Crystal  Space group  Case  Functional  Remark  Result
monoclinic gallium(III) oxide  -  (Zn_Ga–Liᵢ) defect complex, charge +1, spin 1/2, on the Ga site with 4 O at a mean 1.84 Å, about C1 symmetry, nucleus: Ga with 6 O at 1.92 to 2.08 Å, 2.01 Å from the atom with the most spin  HSE06 hybrid DFT  -  CQ(⁶⁹Ga) 11.4 MHz; ηQ 0.55; local spin population from Voronoi analysis -0.005 electrons; site-projected net spin of s character (PAW sphere) -0.003 electrons; integrated p spin density inside the atomic PAW sphere -0.005 electrons; Nd↑ − Nd↓ in the atom's PAW sphere 0.001 electrons
wurtzite GaN  P63mc  Cd on Ga's site next to interstitial Ga, charge +1, spin 1/2, about Cs symmetry, nucleus: Ga with 3 N at 1.93 to 2.02 Å, 1 Cd at 2.43 Å and 5 Ga at 2.46 to 2.60 Å, part of the defect and with the most spin  r2SCAN on HSE06 geometries  this charge is never the stable one  CQ(⁶⁹Ga) -20.5 MHz; local spin population from Voronoi analysis 0.313 electrons